Calculated properties

[rev-vdW-DF2] monoclinic AgAu2Cu2 (space group C2/m): D(E) averaged from about 0.4 eV below to about 0.4 eV above E_F = 0.288 states/eV per atom
[BEEF-vdW] Ga3AlPBi3 (space group Pmm2): D(E) averaged from about 0.4 eV below to about 0.4 eV above E_F = 0.111 states/eV per atom
[DFT-PBEsol] orthorhombic Hf6W3PdAu2 (space group Cmmm): D(E) averaged from about 0.4 eV below to about 0.4 eV above E_F = 0.738 states/eV per atom, Voigt–Reuss–Hill shear modulus = 60.73 GPa, modulus of elasticity (Hill average) = 163.0 GPa, highest zone-center phonon frequency of the computed cell = 168.4 1/cm, mixing energy relative to Hf2WPd and Hf2WAu in the P4/mmm structure = 3.050 meV/atom, Poisson's ratio (Hill) = 0.342
[DFT-r2SCAN] orthorhombic CrMo2Ir6Zn3 (space group Cmmm): D(E) averaged from about 0.4 eV below to about 0.4 eV above E_F = 0.535 states/eV per atom, highest zone-center phonon frequency of the computed cell = 261.8 1/cm, mixing energy relative to MoIr2Zn and CrIr2Zn in the P4/mmm structure = 6.971 meV/atom
[rev-vdW-DF2] orthorhombic Zn3Y6Al2In (space group Immm): D(E) averaged from about 0.4 eV below to about 0.4 eV above E_F = 0.649 states/eV per atom
[r²SCAN+SOC] cubic CdSe (space group Fm-3m): D(E) averaged from about 0.4 eV below to about 0.4 eV above E_F = 0.254 states/eV per atom
[DFT-PBEsol] orthorhombic Ta2AlCo5 (space group C222): D(E) averaged from about 0.4 eV below to about 0.4 eV above E_F = 1.022 states/eV per atom, near-E_F spin polarization = -25.79 %, Voigt–Reuss–Hill shear modulus = 64.98 GPa, modulus of elasticity (Hill average) = 178.1 GPa, highest zone-center phonon frequency of the computed cell = 388.2 1/cm, largest local spin magnetic moment μ_spin = 0.793 Bohr magnetons
[N12] orthorhombic W5Mo (space group Cmmm): D(E) averaged from about 0.4 eV below to about 0.4 eV above E_F = 0.513 states/eV per atom
[DFT-PBEsol] orthorhombic W3SnSe4Te4 (space group Pmm2): D(E) averaged from about 0.4 eV below to about 0.4 eV above E_F = 0.294 states/eV per atom
[vdW-DF3-opt1] Zr2PSe2 (space group C2/m): D(E) averaged from about 0.4 eV below to about 0.4 eV above E_F = 0.332 states/eV per atom
[r²SCAN+SOC] Sn9Si (space group I-4): D(E) averaged from about 0.4 eV below to about 0.4 eV above E_F = 0.043 states/eV per atom
[N12] trigonal Mg2CdZn3Se6 (space group P3m1): D(E) averaged from about 0.4 eV below to about 0.4 eV above E_F = 0.220 states/eV per atom
[DFT-HSE06] SrMgZnAgSi2 (space group Cm): D(E) averaged from about 0.4 eV below to about 0.4 eV above E_F = 0.280 states/eV per atom
[TPSS] orthorhombic CrPd2Ni3P3 (space group Amm2): D(E) averaged from about 0.4 eV below to about 0.4 eV above E_F = 0.443 states/eV per atom, near-E_F spin polarization = -2.50 %, largest local spin magnetic moment μ_spin = 2.035 Bohr magnetons
[DFT-r2SCAN] cubic ordered RuAl0.25Ga0.75 (space group Im-3m): D(E) averaged from about 0.4 eV below to about 0.4 eV above E_F = 0.781 states/eV per atom, Voigt–Reuss–Hill shear modulus = 108.8 GPa, modulus of elasticity (Hill average) = 281.7 GPa, highest zone-center phonon frequency of the computed cell = 321.8 1/cm, mixing energy relative to RuAl and RuGa in the Pm-3m structure = -4.156 meV/atom, Poisson's ratio (Hill) = 0.294
[AM05] tetragonal Sc2PN (space group P4/mmm): D(E) averaged from about 0.4 eV below to about 0.4 eV above E_F = 0.099 states/eV per atom